{"formula": "Rb2GeClBr3", "sg": "Immm", "xc": "PET-MAD-S 1.6 (machine-learned potential)", "G_H [GPa]": 8.24, "modulus of elasticity (Hill average) [GPa]": 21.62, "VRH Poisson's ratio": 0.311, "polycrystalline longitudinal sound velocity [km/s]": 2.929, "transverse acoustic velocity v_T in polycrystalline form [km/s]": 1.533, "Debye temperature Θ_D from the average sound velocity [K]": 156.0}
{"formula": "VPd3Cu2", "sg": "P4/mmm", "xc": "hybrid DFT (HSE06)", "theoretical band-gap energy [eV]": 0.00}
{"formula": "hexagonal MgIrGe", "sg": "P-62m", "case": "Al_{Ge} (next to 3 Ir and 6 Mg), 1 out of 9", "xc": "DFT (LDA)", "remark": "doubtful: it includes the strain energy of another functional's geometry", "substitution energy [eV]": 0.13}
{"formula": "monoclinic CoMnS3", "sg": "P21/m", "case": "(100) face, d_slab = 11.3 Å", "xc": "PET-OMat-S (machine-learned potential)", "specific surface energy [J m-2]": 0.54}
{"formula": "monoclinic Zr2Ti3Ni2", "sg": "C2/m", "xc": "vdW-DF3-opt2", "DOS near E_F (about ±0.4 eV) [states/eV per atom]": 1.218}
{"formula": "tetragonal Ba2Au3Zn4Sn", "sg": "P-4m2", "case": "neutral C_{i}, 30-atom simulation cell", "xc": "DFT-PBEsol", "remark": "doubtful: it relaxed to a cell whose proportions differ from the given one's by over 8%", "DOS near E_F (about ±0.4 eV) [states/eV per atom]": 0.433}
{"formula": "trigonal Cd3ZnS4", "sg": "P3m1", "case": "Te_{S} (site 5 of 8), 1 out of 24", "xc": "HSE03", "theoretical width of the largest electronic gap close to E_F [eV]": 2.022, "theoretical energy gap between occupied and unoccupied states [eV]": 2.022}
{"formula": "monoclinic AgSAsO", "sg": "P21", "case": "neutral Va_{Ag} (site 2 of 2), 32-atom supercell, referenced to the pure elements", "xc": "hybrid DFT (HSE06)", "remark": "doubtful: it includes the strain energy of another functional's geometry", "E_f [eV]": 1.20}
{"formula": "monoclinic Au4Ag3Cd2", "sg": "C2/m", "xc": "SevenNet-l3i5 (machine-learned potential)", "atomic volume [A^3/atom]": 18.7}
{"formula": "orthorhombic Al4CO4", "sg": "Cmc21", "case": "Ag_{Al} (site 1 of 3), 1 out of 24", "xc": "DFT-PBEsol", "length of lattice vector a [Å]": 5.805, "cell parameter along the b axis [Å]": 8.687, "cell length c [Å]": 9.081, "mean distance between the dopant and its 4 nearest neighbours [Å]": 2.108, "per-atom volume change ΔV/V_0 [%]": 1.943}
{"formula": "BeP2", "sg": "C2/c", "case": "Br substituting for P (site 2 of 5), 1 in 32", "xc": "DFT-PBEsol", "substitution energy [eV]": 1.64}
{"formula": "trigonal InGa2AlP4", "sg": "P3m1", "case": "(11-20) face, d_slab = 5.9 Å", "xc": "HISS", "EA [eV]": 4.27}